DFT results

| crystal | symmetry | system | functional | result |
|---|---|---|---|---|
| In2Ga2PSb3 | P3m1, trigonal | at the lattice parameters of In2Ga2AsSb3 | DFT (r2SCAN) | Voigt–Reuss–Hill shear modulus 25.42 GPa; isotropic Young's modulus in the Voigt–Reuss–Hill (VRH) scheme 64.13 GPa; elastic stiffness c11 76.67 GPa; elastic stiffness c12 30.69 GPa; elastic stiffness c13 21.14 GPa; elastic stiffness c33 105.4 GPa |
| IrCoCu2Al6 | P3m1, trigonal | sheared by +4.5% between the [0001] and [1-100] axes | DFT (PBEsol) | mean density of states in a window of roughly ±0.2 eV centred on EF 0.265 states/eV per atom; E(ε) − E(0) 7.730 meV per atom; τ 3.689 GPa |